{"compound": "RuNi2Cu", "space_group": "P-6m2", "system": "(11-20) facet, 3.8 Å film", "method": "PBEsol", "total magnetic moment per atom [μB/atom]": 0.27}
{"compound": "Nb7Mo", "space_group": "P4/mmm", "system": "neutral Nb monovacancy (V_Nb) (site 1 of 4), 32-atom cell", "method": "HSEsol", "N(E) within ~0.4 eV of E_F [states/eV per atom]": 1.000}
{"compound": "MgIrNiGa", "space_group": "F-43m", "method": "HSE06", "heat of formation [eV per atom]": -0.49}
{"compound": "Ni", "space_group": "Fm-3m", "system": "Sc substituting for Ni, 1 in 27", "method": "PET-OMat-S (machine-learned potential)", "substitution energy [eV]": -1.02}
{"compound": "TiNiPt2Al2", "space_group": "Pm", "method": "HSE06", "remark": "doubtful: the average over energy may be far from the value at the Fermi level itself, and can even change the other way", "N(E) within ~0.4 eV of E_F [states/eV per atom]": 0.504}
{"compound": "ZrNbSn2Te4Se4", "space_group": "Pm", "method": "r2SCAN+D3(BJ)", "calculated density [g/cm^3]": 5.982, "nearest-neighbor distance averaged over all atoms [Å]": 2.720, "unit cell dimension a [Å]": 6.995, "unit-cell parameter b [Å]": 3.795, "unit-cell parameter c [Å]": 13.05, "conventional unit-cell parameter β [deg]": 90.54}
{"compound": "HfVO4", "space_group": "P2/c", "system": "neutral Li interstitial defect (Li_i), 24-atom cell", "method": "HSE06", "theoretical HOMO-LUMO gap [eV]": 1.269, "net spin magnetisation per cell [Bohr magnetons]": 5, "largest on-site spin moment [Bohr magnetons]": 1.786}
{"compound": "CaAl4O7", "space_group": "C2/c", "system": "C substituting for O (site 1 of 4), 1 in 28", "method": "rMS-RPBEl", "net spin magnetisation per cell [Bohr magnetons]": 2.001, "largest on-site spin moment [Bohr magnetons]": 0.754}
{"compound": "MgZnS2", "space_group": "Pnma", "system": "(0 1 0) facet, 9.1 Å film", "method": "SevenNet-0 (machine-learned potential)", "γ_surf [J m-2]": 0.64}
{"compound": "Ta5W4Cu", "space_group": "P4/mmm", "system": "(1 1 0) facet, 6.8 Å film", "method": "HSE06", "remark": "doubtful: it includes the strain energy of another functional's geometry", "γ_surf [J m-2]": 3.07}
{"compound": "ScAl2Si2", "space_group": "P-3m1", "system": "(0001) facet, 18.5 Å film", "method": "LDA", "N(E) within ~0.2 eV of E_F [states/eV per atom]": 0.456}
{"compound": "Co6Ni3Cu", "space_group": "Amm2", "method": "PBEsol", "heat of formation [eV per atom]": 0.03}
{"compound": "Ca3PdAl3Ge2", "space_group": "P-62m", "method": "PET-OMAD-S (machine-learned potential)", "remark": "without LO-TO splitting", "highest-frequency Γ mode without LO–TO splitting [cm⁻¹]": 319}
{"compound": "YRuGa5", "space_group": "P4/mmm", "system": "neutral Ru-on-Y antisite (Ru_Y), 28-atom cell", "method": "PBEsol", "N(E) within ~0.4 eV of E_F [states/eV per atom]": 0.471}
{"compound": "Ag3Cu", "space_group": "P4/nmm", "system": "Au at the Cu position (Au_Cu), 25% Au", "method": "PBEsol", "N(E) within ~0.4 eV of E_F [states/eV per atom]": 0.279}
{"compound": "Sc3Rh4Cu", "space_group": "R-3m", "system": "(10-10) facet, 6.4 Å film", "method": "r2SCAN", "N(E) within ~0.2 eV of E_F [states/eV per atom]": 0.522}